Al2O3/Si(001) interface, Al atom (bonded to 5 O at 1.79 to 2.05 Å; 2.1 Å from the defect's centre; 2.0 Å into the amorphous Al2O3 from the interface) at an O vacancy (charge +2; 2.8 Å into the amorphous Al2O3 from the interface) in a stack
functional: PBEsol ΔSCF on HSE06 geometries
remark: atoms' shifts narrowly missed their lab check; one small model of the interface; includes a wider rearrangement of the stack; a final state kept from drawing electrons into an empty level; the frozen core made Al's shifts 12% off in test molecules
core-level Al 2p binding-energy shift (relative to the mean line inside the amorphous Al2O3 without the defect): 0.83 eV
initial-state part of the Al 2p shift (relative to the mean line inside the amorphous Al2O3 without the defect): 1.24 eV
final-state (screening) part of the Al 2p shift (relative to the mean line inside the amorphous Al2O3 without the defect): -0.41 eV

Al(CH3)3(a) → Al(CH3)2(a) + CH3(a) on chlorine-precovered rhodium (211) at 5.6 Cl nm⁻², 1.07 nm² cell
functional: harmonic transition-state theory on RPBE//rev-vdW-DF2
remark: the saddle has no imaginary mode on a rigid slab; the layer rearranges into a higher form than its reference, and a lower one may exist; may be too fast, as any rise to the separated fragments isn't counted
log10 of the reaction probability per collision from the gas (300 °C, if the layer doesn't block it): -11.0

gaseous BMe3(PMe3)⁺, doublet, cation of: trimethyl(trimethylphosphine)boron
functional: ωB97X-D3(BJ)
Hirshfeld charge on the B atom: 0.08 e
least positive Hirshfeld charge on one methyl ligand: -0.01 e
most positive Hirshfeld charge on one methyl ligand: 0.26 e
Hirshfeld charge on the trimethylphosphine ligand: 0.68 e
Hirshfeld spin population on the B atom: 0.15
lowest Hirshfeld spin population on one methyl ligand: 0.06

the gas-phase ligand exchange Sn(N(CH3)2)4 + Si2H6 → SnH(N(CH3)2)3 + CH3N(CH3)SiH2SiH3
functional: transition-state theory with Eckart tunneling on r²SCAN-D4//ωB97X-D3(BJ)
remark: not checked against measurements
log10 of the rate constant in cm³ molecule⁻¹ s⁻¹ (100 °C, high-pressure limit): -19.1
log10 of the rate constant in cm³ molecule⁻¹ s⁻¹ (200 °C, high-pressure limit): -18.3
log10 of the rate constant in cm³ molecule⁻¹ s⁻¹ (300 °C, high-pressure limit): -17.7
log10 of the rate constant in cm³ molecule⁻¹ s⁻¹ (400 °C, high-pressure limit): -17.2

2H-WSe2, complex of an O-on-Se substitution and a P-on-Se substitution, 2H polytype, at the measured lattice, charge -1, C3v symmetry, local vibrational mode: the highest of 5
functional: r²SCAN
harmonic wavenumber: 552 cm-1
harmonic wavenumber (¹⁸O in place of ¹⁶O at the defect's O): 524 cm-1

am-In2O3, O atom (neighbours In at 2.08 Å (which has 5 O), In at 2.16 Å (5 O), In at 2.23 Å (5 O), In at 2.24 Å (4 O); 2.61 Å from the defect) at an O vacancy (charge 0; the missing O was bonded to 4 In; nearest metals In at 1.7 Å, In at 2.0 Å, In at 2.3 Å, In at 2.7 Å and In at 3.4 Å)
functional: LAK ΔSCF on r²SCAN geometries
remark: not checked against measurements; a learned potential made the glass
core-level O 1s binding-energy shift (relative to its element's mean in the defect-free film): 0.53 eV

wurtzite AlN (P63mc), Os on Al's site, net spin 2 μB at charge +3 and 1 μB at charge +2
functional: HSE
mass-weighted displacement ΔQ between the charge states (+3/+2): 1.86 amu^½ Å
largest displacement of an atom between the charge states (+3/+2): 0.11 Å

thermal ALD of Cu from [Cu(MeNC(Me)NMe)]2 and Al(CH3)3 (precursor first) on Cu(111), doses: 10 Pa for 2 s then 100 Pa for 10 s, with 5 s purges, Me-amd: N,N'-dimethylacetamidinate
functional: a mean-field microkinetic model on r²SCAN+rVV10//rev-vdW-DF2 (worse than guessing on published processes)
remark: this model missed its lab check; the window may not be saturated; the precursor already loosens a ligand as it lands; the model has no sink for the precursor's carbon, so any that stays limits growth
lowest temperature of the ALD window (scanned from 50 to 400 °C): 75 °C

α-cristobalite SiO2(101) slab with single (Q3) silanols at a coverage of 4.9 nm⁻², C atom (in a molecule with no bond to the surface; bonded to H, 2 C and Hf; one of 10 alike) of intact adsorbed HfCp2Cl2, coverage 0.61 per nm²
functional: HSE06 ΔSCF on r²SCAN+rVV10 geometries
remark: not checked against measurements
core-level C 1s binding-energy shift (relative to C bonded to H, 2 C and Hf in gaseous HfCp2Cl2): -0.03 eV

breakdown of CH2C(C)CH already adsorbed on Al/Ru-terminated RuAl(110) into CH2CC* and CH*
functional: r²SCAN+rVV10//rev-vdW-DF2
remark: the same calculation in rev-vdW-DF2 missed its lab check; the slab's lower magnetic state isn't used
activation barrier from the adsorbed reactant: 0.44 eV

chlorine-doped α-Ga2O3, R-3c, with Cl substituting for 1.04% of the O atoms (6.5×10²⁰ /cm³), periodic array of neutral dopants, at the undoped r2SCAN lattice, no spin-orbit coupling
functional: r²SCAN
remark: not checked against measurements
Fermi level above the conduction band edge: 0.880 eV

one Ca atom on free-standing monolayer 1H-MoSe2 with two Se vacancies, one in each face and as close as they can be
functional: RPBE on r²SCAN+rVV10 geometries
remark: the same calculation in r2SCAN+rVV10 missed its lab check
binding energy (at its deepest site, against the free atom, positive if bound): 2.51 eV
energy relative to the free atom (at the transition state for passing through): 1.46 eV
energy relative to an adatom on the pristine sheet (at its deepest site): -2.07 eV
energy relative to an adatom on the pristine sheet (at the transition state for passing through): 1.90 eV